Calculated properties

| crystal | space group | case | theory | result |
|---|---|---|---|---|
| LiSe8 | P-1 | - | r²SCAN+D3(BJ) | frequency of the lowest Γ-point optical mode (negative values denote imaginary frequencies) 27.36 cm⁻¹ |
| Al2NP | P3m1, No. 156 | (0001) biaxial strain, ε = +1% | DFT (PBEsol) | strain energy per atom 1.831 meV/atom; mean in-plane stress σ∥ (positive = tensile) 1.979 GPa |